Calculated properties

With r2SCAN, we obtain for Si3Sn (P1) (remark: doubtful: it includes the strain energy of another functional's geometry) a ΔH_mix from the R-3 end members Si and Sn of 95.40 meV atom⁻¹.